Calculations on conduction electrons in AgNO3 (R3c) with r2SCAN with spin–orbit coupling yield a thermopower at 600 K for a doping level of 1e+18 cm⁻³ of -671 μV/K, a thermopower at 600 K for a doping level of 1e+19 cm⁻³ of -473 μV/K, a thermopower at 600 K for a doping level of 1e+20 cm⁻³ of -278 μV/K and a thermopower at 600 K for a doping level of 1e+21 cm⁻³ of -107 μV/K.
Calculations on NbAu2 (P6/mmm) with r2SCAN meta-GGA yield a Fermi-level density of states g(EF) in the presence of SOC of 0.26 per eV per atom.